First-principles data

Task: estimate the GGA-PBEsol result for Au3Cu (space group Pm-3m) (+2.4% shear strain between [110] and [001]) (remark: without LO-TO splitting).
Answer: maximum zone-center phonon frequency (no LO-TO splitting) 171 1/cm

Task: estimate the PET-OMat-S (machine-learned potential) result for InIr2Sc (space group P4/mmm, no. 123) (remark: without LO-TO splitting).
Answer: maximum zone-center phonon frequency (no LO-TO splitting) 236 1/cm